1. ordered Cd0.25Zn0.75S(100) slab (P-43m, cubic): r²SCAN surface energy 0.70 J/m2
2. Ca3Au2Bi (Pnma): r2SCAN+rVV10 shear modulus 23 GPa, Young's modulus 60 GPa
3. AgZn2AlSe4 (I-42m): HSE net magnetic moment 0.00 μB/atom
4. ordered Mg0.5Zn0.5Se (P-4m2, tetragonal): r²SCAN volume 24.4 Å³/atom
5. Rb2NiO2 (I4/mmm, tetragonal): r2SCAN+U formation energy -1.25 eV/atom
6. Mn3O4 (I41/amd): r2SCAN+U lead of the lowest order, collinear or not, over parallel spins 44 meV per magnetic atom
7. Ho3Cd8(0001) slab (R-3m, rhombohedral): r²SCAN surface energy 1.02 J/m2
8. Mn3Co4Ga (P4/mmm, tetragonal): GGA-PBEsol phonon-limited resistivity at 300 K along the best direction 30.45 μΩ cm
9. Ag3GeTe4(213) slab (I-42m, tetragonal): r2SCAN+rVV10 surface energy 0.47 J/m2
10. LiAlSi (F-43m, cubic), temperature: 300, mass of: Al, mass: 69.7: Boltzmann equation in r2SCAN, with Al's mass set to 69.7 share of the lattice thermal conductivity that is tunnelling between modes at 300 K by the Boltzmann equation in r2SCAN, with one element's mass changed 0.56 %, share of the heat-carrying phonons' scattering that is by four-phonon collisions at 300 K by the Boltzmann equation in r2SCAN, with one element's mass changed 4.4 %, free path beyond which half of the heat is carried at 300 K by the Boltzmann equation in r2SCAN, with one element's mass changed 250.9 nm, lattice thermal conductivity along a at 300 K by the Boltzmann equation in r2SCAN, with one element's mass changed 17.73 W/(m K), lattice thermal conductivity along b at 300 K by the Boltzmann equation in r2SCAN, with one element's mass changed 17.73 W/(m K), lattice thermal conductivity along c at 300 K by the Boltzmann equation in r2SCAN, with one element's mass changed 17.73 W/(m K)
11. LaPd2Ga3 (P6/mmm, hexagonal): r2SCAN with the coupling to phonons Sommerfeld coefficient γ in r2SCAN, with any correction for spin-orbit coupling 8.10 mJ/(mol K²)
12. LuCuO2 (P6_3/mmc, hexagonal): r²SCAN shear modulus 39 GPa, Young's modulus 108 GPa